First-principles data

* Al2 Cu1 (space group I4/mcm, tetragonal), interstitial copper: RPBE + transition-state theory with r2SCAN vibrations (remark: the same calculation in r2SCAN missed its lab check on diffusion in compounds) log10 Dd ∥ c (defect diffusivity in cm²/s, T = 300 °C) -6.4
* α-cristobalite SiO₂ (101) with silanol number αOH = 4.9 nm⁻² (single silanols), Ta atom (in Cl3H3HfO4Ta; bonded to 4 O, and to O of the surface) of the adsorbed product of the step Ta-O-H* + HfCl4 → Ta-O-HfCl3* + HCl (earlier: TaCl5 binds at O-H and loses Cl as HCl, then H2O replaces the grafted group's Cl with OH, releasing HCl (four times)), 0.61 nm⁻² coverage: r2SCAN+rVV10 (remark: the product may have lower forms) min. Ta-O bond distance 1.86 Å, max. Ta-O bond distance 2.09 Å, Ta(adsorbate)-O(surface) bond distance 1.91 Å, z coordinate relative to the highest non-hydrogen atom of the slab without adsorbate 1.3 Å
* Ru growth on Ru(0001) by thermal ALD, half-cycle A: RuO₄, half-cycle B: HCOOH, doses: 10 Pa for 2 s then 100 Pa for 10 s, with 5 s purges: a mean-field microkinetic model on r2SCAN+rVV10//rev-vdW-DF2 (worse than guessing on published processes) (remark: this model missed its lab check; self-limited growth; may be a numerical spike) net GPC (Ru, 300 °C) 0.39 atoms/nm²
* 2-atom W cluster on CH₃-terminated Si(111), with one CH₃ per top-layer Si atom, unreacted on the surface: HSE06+D3(BJ)//r2SCAN+rVV10 (remark: the same calculation in r2SCAN+rVV10 missed its lab check) energy of the heaped or upright form less the flat-lying form -0.02 eV
* amorphous InGaZnO₄, O atom (neighbours Ga at 1.88 Å (which has 5 O), Zn at 1.96 Å (4 O), In at 2.18 Å (5 O); 2.68 Å from the defect) at interstitial H (charge -1; as H on metal; nearest metals In at 1.9 Å, In at 1.9 Å, Ga at 2.8 Å, Ga at 2.8 Å and Zn at 3.2 Å): LAK on r2SCAN geometries (remark: such values missed their lab check; a learned potential made the glass; usually not the lowest form at this charge; includes a lasting rearrangement of the glass) NQCC C_Q for ¹⁷O 3.22 MHz, quadrupolar asymmetry 0.20
* a-SiCN:H (39 at.% H, Si₃₆N₂₂C₂₈H₅₄), reaction Si-N + NH3 → Si-NH2 + H-N of one molecule with one Si-N bond, single site selected for low ETS, d(Si–N) = 1.77 Å, attacked Si bonded to 3 N + 1 C, leaving N to 3 Si, ∠Si–N–Si = 118° and 122° from this bond: r2SCAN+rVV10 (remark: this method missed its lab check on reaction energies; the glass is a bond-switching model) energy of the product minus that of the free molecule plus the empty glass -0.50 eV
* InCl3 adsorbed on bare TiN(100), coverage 0.86 per nm², intact: r2SCAN+rVV10 (remark: partly dissociated, with a bond stretched by over 18%) shortest bond length between an Cl atom of the adsorbate and an Ti atom of the surface 2.45 Å, largest change in d(In–Cl) from the free to the adsorbed molecule 0.518 Å
* Mn impurity in the Σ5 (001) twist GB of fcc Cu, one solute per 0.64 nm² of boundary area: GGA-PBEsol (remark: only its sign in r2SCAN was checked against measurements) Δ(2γ_int) per solute atom in the Rice-Wang model, solute at its most stable site on either fracture surface (negative = embrittling) 0.23 eV
* gas-phase dissociation SeH(OtBu)⁻ → Se(OtBu)⁻ + H: ωB97M-V//ωB97X-D3(BJ) (remark: not checked against measurements) E_diss at 0 K 1.74 eV
* As1 Ga1, boron-hydrogen pair (B_{Ga}–Hᵢ), charge 0, C3v symmetry, atom: the defect's H, with 1 B as neighbours: r²SCAN largest principal self-force constant with all other atoms frozen 14.3 eV/Å², intermediate principal value of the onsite force-constant tensor Φii (all other atoms clamped) 2.17 eV/Å², on-site IFC (softest axis, other atoms fixed) 2.17 eV/Å², EZP(H) − EZP(D) in the harmonic approximation 62 meV
* β-Si3N4(0001) with 6.0 NH2 and 6.0 NH per nm², reaction N-H* + N-Si(SiCl3)Cl2* → (N)2Si(SiCl3)Cl* + HCl (later ligand exchange; following N-H* + Si2Cl6 → N-Si(SiCl3)Cl2* + HCl; the grafted Si is bonded to one NH of the surface; SiCl3 = trichlorosilyl), 1.50 nm² cell: ωB97M-V//r2SCAN+rVV10 with a CCSD(T) cluster correction (remark: not checked against measurements; may be largely strain; other bonds change too) reaction energy including product desorption 1.75 eV, pre-desorption reaction energy (to adsorbed products) 0.78 eV, desorption energy of the gas-phase product 0.97 eV
* bare α-Al2O3(0001), C atom (bonded to 3 H and S) of intact adsorbed MeSH, coverage 0.73 per nm²: PBEsol ΔSCF on r2SCAN+rVV10 geometries (remark: not checked against measurements) core-level C 1s binding-energy shift (relative to C bonded to 3 H and S in gaseous MeSH) -0.31 eV
* gaseous IrF2(OH)⁻, doublet, anion of: difluoro(hydroxo)iridium: B2GP-PLYP-D3(BJ)//ωB97X-D3(BJ) ΔE_elec (quartet − doublet) 0.16 eV
* O vacancy holding two H in amorphous In₂O₃: HISS (remark: a learned potential made the glass; not checked against measurements) standard deviation of the (+2/0) charge transition level over sites 0.25 eV, spread (1σ) of the +2/0 defect transition level over sites, once any downhill hop has occurred in each charge state 0.22 eV
* NHNH* → 2 NH* on Mo(110): rev-vdW-DF2 (remark: this method missed its lab check) forward barrier Ea,fwd, referenced to the adsorbed reactant 0.22 eV, apparent activation barrier, referenced to the gas-phase reactant -3.49 eV
* amorphous In-Zn-O with In:Zn = 1:1, O atom (bonded to 2 In and 2 Zn; 2.90 Å from the defect) (the lower in coupling of 2 such) at an O vacancy holding two H (charge 0; as two H on metals; the missing O was bonded to 4 In; nearest metals In at 2.1 Å, In at 2.1 Å, In at 2.3 Å, In at 2.5 Å and In at 3.5 Å): HSE06 on r2SCAN geometries (remark: such values missed their lab check; a learned potential made the glass; includes a lasting rearrangement of the glass) NQCC C_Q for ¹⁷O -1.85 MHz